Computed values

compound & case & functional & remark & change in adsorption energy relative to the clean surface (positive = weaker binding) [eV] \\
\hline
MoCl4 adsorbed on Mo(321) precovered with 5.4 Al per nm² & 1.11 nm² cell & RPBE//rev-vdW-DF2 & the same calculation in rev-vdW-DF2 missed its lab check on clean surfaces; it may split as it lands; an adsorbed state may be short-lived & 1.16 \\
RuF₅ adsorbed on O-precovered Ru(0001) with 9.8 O atoms per nm² & 1.02 nm² of surface per periodic cell & rev-vdW-DF2 & this method missed its lab check on clean surfaces; it binds differently on the clean surface & 2.30 \\